Simulation summary

| Compound | Symmetry | System | Theory | Remark | Result |
|---|---|---|---|---|---|
| trigonal ordered MoS1.5Se0.5 | P3m1 | +3% equibiaxial strain in (0001) | LAK | - | hole mass (harmonic mean over directions) 0.626 m_e |
| trigonal GaB2PAs2 | P3m1 | - | DFT-r2SCAN | - | hole mass (harmonic mean over directions) 0.242 m_e |
| Si2GeO6 | C222 | -2% biaxial strain in the (001) plane | DFT (LDA) | doubtful | hole mass (harmonic mean over directions) 2.362 m_e |
| InAl3N4 | Pm | +3% biaxial strain in the (001) plane | DFT-PBE | - | hole mass (harmonic mean over directions) 0.727 m_e; mean in-plane stress, positive in tension 9.467 GPa |
| cubic NbLaSn2O6 | Fm-3m | - | DFT-PBEsol | - | hole mass (harmonic mean over directions) 0.457 m_e |
| BiGaO3 | R3c | - | DFT-PBEsol | - | hole mass (harmonic mean over directions) 1.504 m_e |
| monoclinic Al2In3P3As2 | Cm | (001) plane strained biaxially by +1.5%, remaining dimensions unchanged | DFT-PBEsol | - | hole mass (harmonic mean over directions) 0.159 m_e; energy relative to the unstrained cell 5.200 meV/atom; mean in-plane stress, positive in tension 2.250 GPa |
| chalcopyrite ZnSiAs2 | I-42d | - | PBE+D2 | - | hole mass (harmonic mean over directions) 0.130 m_e |